First-principles data

crystal; symmetry; system; method; remark; result; experiment
La4ZnAg2Ga; R3m; R3m order with 75% unlike pairs; DFT (PBEsol); -; E_form -0.32 eV per atom; -
LiLa₂AgO₂Te₂; P4̄m2, tetragonal; -; MACE-MPA-0 (machine-learned potential); -; compression modulus 58 GPa; -
PbGe₃Se₆; Pm, monoclinic; shear strain of +4.5% between the [100] and [010] directions; r²SCAN+rVV10; doubtful; E_strained − E_unstrained 3.808 meV atom⁻¹; -
InYS2; Cmme; -; DFT (r2SCAN); -; E_form -1.40 eV per atom; -
Ge₂Ga₂S₅; P3̄m1, trigonal; -; vdW-DF-C09; -; V/N 19.1 A^3/atom; -
V₂MoO₈; C2/m, monoclinic; 4 GPa; DFT (r2SCAN); -; "longest Mo bond length in the first coordination shell 1.909 Å; (V − V0)/V0 -2.224 %"; -
In4AlP2Sb3; C2; +3.6% shear strain between [001] and [010]; DFT (r2SCAN); -; "directionally averaged hole effective mass (harmonic mean) 0.120 mₑ; E_strained − E_unstrained 4.507 meV atom⁻¹; shearing stress 1.347 GPa"; -
InGa6P7; R3; -; hybrid DFT (HSE06); -; V/N 21.1 A^3/atom; -
Hg₂GeSe₄; I4̄2m, tetragonal; -; GW (G0W0 from r²SCAN); -; "calculated smallest direct gap 1.452 eV; median energy of optical transitions 4.691 eV"; Hg2GeSe4 (low-temperature tetragonal, I-4): band gap = 1.17 eV
C₂H₇ClN₄O₅; P2₁/c, monoclinic; 2 GPa; r²SCAN+D3(BJ); without LO-TO splitting; highest-frequency Γ mode without LO–TO splitting 3656 1/cm; -
Na₂TiFCl₄; P4/mmm, tetragonal; -; PBEsol+DMFT; -; "highest long-lived on-site d-electron moment in the paramagnetic (PM) phase 0.981 μ_B; max. d-shell μ_inst 1.329 μ_B"; -
CrRuIrGa; R3m, rhombohedral; uniaxial [11̄00] strain of -2%; PET-OMat-S (machine-learned potential); -; "E_strained − E_unstrained 5.466 meV atom⁻¹; uniaxial tensile stress (negative in compression) -6.369 GPa"; -